Calculated properties

[HLE17] tetragonal Sr₂SeF₂ [I4/mmm, #139]: conduction-band effective mass = 0.73 m_e
[r2SCAN] trigonal MgCa₂O₃ [P3̄m1, #164]: conduction-band effective mass = 0.69 m_e
[r2SCAN] trigonal IrPbCsH₆ [P3m1, #156]: conduction-band effective mass = 0.96 m_e
[r2SCAN] orthorhombic TaCs₃Se₂Po₂ [Fmm2, #42]: conduction-band effective mass = 0.94 m_e
[optPBE-vdW] orthorhombic AuAgBaTe₂ [Cmme, #67]: conduction-band effective mass = 0.25 m_e
[TASK] trigonal AlGa₄InP₆ [P3m1, #156]: conduction-band effective mass = 0.22 m_e
[HSE06] LuBrI2 [P21/m]: conduction-band effective mass = 0.81 m_e
[PBEsol] tetragonal BaLiSF [P4/nmm, #129]: conduction-band effective mass = 0.70 m_e
[MVS] tetragonal ZnLiKSe₂ [I4̄m2, #119]: conduction-band effective mass = 0.26 m_e
[PBEsol+D3(BJ)] monoclinic Zn₂CdMgTe₂S₂ [Cm, #8]: conduction-band effective mass = 0.13 m_e
[PBEsol] trigonal AlYN₂ [P3m1, #156]: conduction-band effective mass = 0.25 m_e
[LDA] MgZn4O5 [R-3m]: conduction-band effective mass = 0.24 m_e
[r2SCAN] BaTiV2O8 [P-3m1]: conduction-band effective mass = 1.09 m_e
[r2SCAN] Mg2Hg2ZnSe5 [R3m]: conduction-band effective mass = 0.08 m_e
[r2SCAN] triclinic GaInTeS₅ [P1, #1]: conduction-band effective mass = 1.11 m_e
[PBEsol] orthorhombic AuMgCsSe₂ [Cmme, #67]: conduction-band effective mass = 0.37 m_e
[MVS] monoclinic GaInSe₃ [P2₁/m, #11]: conduction-band effective mass = 0.19 m_e
[LDA] monoclinic InTlCs₂Cl₄ [P2/m, #10]: conduction-band effective mass = 0.46 m_e
[PBEsol] Li6Cl2I3Br [P1]: conduction-band effective mass = 0.40 m_e
[r2SCAN] rhombohedral InRbO₂ [R3̄m, #166]: conduction-band effective mass = 0.30 m_e
[r2SCAN] monoclinic AlGaInN₃ [Cm, #8]: conduction-band effective mass = 0.18 m_e
[PBEsol] tetragonal PtCa₃O₄ [I4/mmm, #139]: conduction-band effective mass = 0.84 m_e
[r2SCAN+D3(BJ)] monoclinic AuBO₂ [C2/c, #15]: conduction-band effective mass = 0.77 m_e
[r2SCAN+D3(BJ)] ZrOHI [R-3m]: conduction-band effective mass = 1.18 m_e